Compound & Functional & Remark & Log10 of the desorption rate constant in s⁻¹ (200 °C) & Log10 of the desorption rate constant in s⁻¹ (300 °C) & Log10 of the desorption rate constant in s⁻¹ (400 °C) \\
\hline
MoF3 adsorbed on Mo(110) & detailed balance with unit sticking on rev-vdW-DF2 & this method missed its lab check on binding energies; some starts fell apart, so it may be short-lived & -26.6 & -18.8 & -13.4 \\
atomic Cl adsorbed on Ni-terminated δ-Ni2Si(100) (axes b < a < c) & detailed balance with unit sticking on RPBE//rev-vdW-DF2 & the same calculation in rev-vdW-DF2 missed its lab check on binding energies & -18.0 & -12.4 & -8.4 \\
Al(C2H5)2Br adsorbed on Al/Sc-terminated Al3Sc(111) & detailed balance with unit sticking on optB88-vdW//rev-vdW-DF2 & the same calculation in rev-vdW-DF2 missed its lab check on binding energies; some starts fell apart, so it may be short-lived & -1.4 & 1.9 & 4.1 \\
CH$_3$CH(CH$_3$)NCH$_2$/CoSi$_2$(111) (Si-terminated) & detailed balance with unit sticking on rev-vdW-DF2 & this method missed its lab check on binding energies & 3.4 & 6.0 & 7.8 \\